Calculated properties

Ti2C in Fd-3m, neutral C vacancy, 24-atom cell by GGA-PBEsol => mean outward relaxation of the nearest neighbours around the defect 0.015 Å, largest host-atom relaxation distance 0.045 Å
tetragonal Sn₂CGe in P4̄m2, neutral Sn_Ge defect, supercell of 32 atoms by GGA-PBE => mean outward relaxation of the nearest neighbours around the defect 0.124 Å, largest host-atom relaxation distance 0.127 Å
GaAlO3 in P1, neutral Ga vacancy (4-fold site), 30-atom cell by GGA-PBEsol => mean outward relaxation of the nearest neighbours around the defect 0.009 Å, largest host-atom relaxation distance 0.140 Å
hexagonal W₂TaN₃ in P6̄m2, neutral V_Ta defect, supercell of 24 atoms by GGA-PBE => mean outward relaxation of the nearest neighbours around the defect 0.076 Å, largest host-atom relaxation distance 0.098 Å